NiCl₂ (nickel chloride), nanosheet, +1.2% in-plane biaxial strain | r²SCAN | ionisation energy 7.40 eV
WMoS₃Se, nanosheet | GGA-PBE (remark: doubtful) | ionisation energy 5.85 eV
WMo₃O₁₂ (tungsten molybdenum oxide), nanosheet | GGA-PBEsol (remark: doubtful) | ionisation energy 8.07 eV
GeSb₂Se₄, nanosheet, uniaxially strained in-plane by +1%, normal to a shortest lattice vector | LDA (remark: doubtful) | ionisation energy 4.90 eV
PbSe (lead selenide), nanosheet, +2% in-plane biaxial strain | PW91 | ionisation energy 4.74 eV
Zr₃Cl₄F₂, nanosheet | GGA-PBEsol | ionisation energy 4.04 eV
PbSn₃O₄ (lead tin oxide), nanosheet | SCAN (remark: doubtful) | ionisation energy 4.90 eV
CdPbO₂ (cadmium lead oxide), nanosheet, -2% in-plane biaxial strain | GGA-PBEsol (remark: doubtful) | ionisation energy 4.03 eV
Mg₂Cd₂I₅Cl₃, nanosheet | GGA-PBE | ionisation energy 6.07 eV
Sn3Ge5S4Se4, sheet, +1% biaxial strain in its plane | LDA+SOC (remark: doubtful) | ionisation energy 4.91 eV
MgZnCl₄ (magnesium zinc chloride), nanosheet | GGA-PBEsol | ionisation energy 7.85 eV
ZrSe3, sheet, +1.6% biaxial strain in its plane | optB86b-vdW | ionisation energy 5.56 eV
Bi₂Te₂Se, nanosheet, +2.4% in-plane biaxial strain | GGA-PBE | ionisation energy 5.60 eV
MoSe₂ (molybdenum selenide), nanosheet | r²SCAN | ionisation energy 5.57 eV
Pt4S5Te2Se, sheet, on the lattice of Sn4S5Te2Se | GGA-PBEsol (remark: doubtful) | ionisation energy 5.30 eV
GeSe, sheet, +1.6% uniaxial strain in its plane, at right angles to a shortest lattice vector | GGA-PBE (remark: doubtful) | ionisation energy 6.04 eV
As₂Te₃, nanosheet | GGA-PBEsol | ionisation energy 4.47 eV
Ga₂SeS, nanosheet | GGA-PBE (remark: doubtful) | ionisation energy 6.14 eV
Sn₂S₃Se, nanosheet | rSCAN (remark: doubtful) | ionisation energy 6.59 eV
Ga6TeSe2S3, sheet, -1.6% uniaxial strain along a shortest lattice vector | GGA-PBEsol (remark: doubtful) | ionisation energy 5.88 eV
AlBAs2, sheet | PBE+D3(BJ) | ionisation energy 5.00 eV
Mg₂GeSe₆S, nanosheet | GGA-PBE | ionisation energy 6.07 eV
MnNiCl4, sheet, on the lattice of CdNiCl4 | r2SCAN+rVV10 | ionisation energy 6.87 eV
BiSbSeTe₂, nanosheet | GGA-PBE (remark: doubtful) | ionisation energy 5.74 eV
ZrS₂ (zirconium sulfide), nanosheet | r²SCAN | ionisation energy 6.81 eV
Bi₄S₃Te₃, nanosheet | revPBE+D3(BJ) | ionisation energy 5.73 eV
ZrSSe, nanosheet, +2% in-plane biaxial strain | r²SCAN (remark: doubtful) | ionisation energy 6.33 eV
Sb₂Se₃, nanosheet | TPSS | ionisation energy 5.51 eV
CrSBr, sheet, +2.4% uniaxial strain in its plane, at right angles to a shortest lattice vector | r²SCAN | ionisation energy 6.66 eV
Ca₂ZnCl₆ (calcium zinc chloride), nanosheet | GGA-PBEsol | ionisation energy 7.86 eV
Bi₄S₃Se₃, nanosheet | LDA | ionisation energy 6.33 eV
WTe₂ (tungsten telluride), nanosheet, uniaxially strained in-plane by -1.6%, normal to a shortest lattice vector | GGA-PBEsol | ionisation energy 4.74 eV